Simulation summary

With PBEsol, we obtain for TiZrSn₂P₂ in P4mm, #99 a computed bandgap of 0.00 eV. Calculations on CdBe₇S₅Se₃ in P3m1, #156 with r2SCAN yield an atomic volume of 16.7 Å^3/atom.